Calculated properties

When the gas-phase dissociation RhCp(NMe3) → RhCp + NMe3 is calculated with ωB97M-V//ωB97X-D3(BJ) (remark: not checked against measurements), the bond cleavage energy at 0 K is 1.10 eV.